DFT results

HSE06 gives the neutral V_Sn defect in ordered Sn0.125Ge0.875 (space group P-4m2) (32-atom simulation cell, Ge-rich chemical potentials) (remark: doubtful: it includes the strain energy of another functional's geometry) a ΔEf of 3.1 eV. r²SCAN predicts that the neutral V_Pd defect (site 4 of 5) in BiPd14Zr (space group P4/mmm) (32-atom supercell, elemental reference states) has a ΔEf of 0.8 eV.